{"formula": "α-cristobalite SiO2(101) surface with a single-silanol density of 4.9 nm⁻²", "case": "reaction O-HfCl3* + H2 → O-HfHCl2* + HCl (co-reactant's ligand exchange; following O-H* + HfCl4 → O-HfCl3* + HCl; the grafted Hf is bonded to one O and one OH of the surface), 1.63 nm² supercell", "xc": "r²SCAN+rVV10", "Bader net atomic charge on the reacting Hf atom, transition state [e]": 2.51, "Bader net atomic charge on the reacting Cl atom, transition state [e]": -0.50}
{"formula": "amorphous Si3N4 with surface densities of 4.3 NH2 and 4.3 NH per nm²", "case": "reaction N-H* + Hf(NMe2)4 → N-Hf(NMe2)3* + HNMe2 (Hf(NMe2)4 = tetrakis(dimethylamido)hafnium) at a full inhibitor layer of butylamine (bound by BuNH2 → C4H11N*; 1.7 per nm²), less one molecule per cell,, surface cell area 1.16 nm²", "xc": "r²SCAN+rVV10", "remark": "one patch of a glass that a learned potential made; the slab has a lower form", "Bader net atomic charge of the reacting Hf at the saddle point [e]": 2.52}
{"formula": "amorphous HfO2 with 6.7 OH/nm²", "case": "reaction O-H* + Hf(MeCp)2Me2 → O-Hf(MeCp)Me2* + MeCpH (Hf(MeCp)2Me2 = dimethylbis(methylcyclopentadienyl)hafnium) at a full inhibitor layer of (dimethylamino)trimethylsilane (bound by SiMe3(NMe2) + H* → SiC3H9* + C2H7N; 2.5 per nm²), less one molecule per cell,, surface cell area 1.19 nm²", "xc": "r²SCAN+rVV10", "remark": "one patch of a glass that a learned potential made", "Bader net atomic charge of the reacting Hf at the saddle point [e]": 2.31, "Bader net atomic charge of the reacting C at the saddle point [e]": -0.24}
{"formula": "bare Cu(111) surface", "case": "reaction HfCpCl3 → Hf(C5H5)Cl2* + Cl* (HfCpCl3 = trichloro(cyclopentadienyl)hafnium) at a full inhibitor layer of acetylacetone (enol) (bound by Hacac → C5H7O2* + ½ H2; 2.7 per nm²), surface cell area 1.48 nm²", "xc": "r²SCAN+rVV10", "remark": "the inhibitors move aside, over an unknown barrier", "Bader net atomic charge of the reacting Hf at the saddle point [e]": 2.08, "Bader net atomic charge of the reacting Cl at the saddle point [e]": -0.61}
{"formula": "bare Ru(0001)", "case": "reaction HfCl4 → HfCl3* + Cl* at a full inhibitor layer of 2,2,6,6-tetramethyl-3,5-heptanedione (enol) (bound by Hthd → C11H19O2* + ½ H2; 1.9 per nm²), less one molecule per cell,, 1.57 nm² cell", "xc": "r²SCAN+rVV10", "Bader net atomic charge of the reacting Hf at the saddle point [e]": 2.07, "Bader net atomic charge of the reacting Cl at the saddle point [e]": -0.57}